Calculations on Ir10VTa [C2/m] with HSE yield a theoretical band-gap energy of 0.00 eV.
Calculations on HfCdCu2Se2Te2 [Fmm2] with HISS yield a theoretical band-gap energy of 1.91 eV.